Simulation summary

Within transition-state theory on HSE06-D3(BJ)//r2SCAN+rVV10, the etch step (*O)SiF(CH3)2 + HF(g) + H2O(g) → *OH + H2O(g) + SiF2(CH3)2(g) (HF breaking the last Si-O back bond, with H2O as the proton's relay) on hydroxylated α-cristobalite SiO2(101) (4.9 OH/nm², single silanols) (1.63 nm² cell) (remark: r2SCAN+rVV10 missed its lab check on barriers; the products lie above the transition state) is found to have a log10 of the rate constant of crossing the barrier in s⁻¹ (from the adsorbed state, 25 °C) of -3.8, a log10 of the rate constant of crossing the barrier in s⁻¹ (from the adsorbed state, 250 °C) of 2.9 and a log10 of the rate constant of crossing the barrier in s⁻¹ (from the adsorbed state, 600 °C) of 6.5.